DFT results

| Formula | Symmetry | Theory | Remark | Energy of mixing from RhAl and CuAl in the Pm-3m structure [meV/atom] |
|---|---|---|---|---|
| Al2RhCu | P4/mmm, No. 123 | r²SCAN+rVV10 | doubtful: it includes the strain energy of another functional's geometry | -23.27 |
| Al4Rh3Cu | Im-3m, No. 229 | hybrid DFT (HSE06) | doubtful: the cell and its end members may not have kept one structure | 12.77 |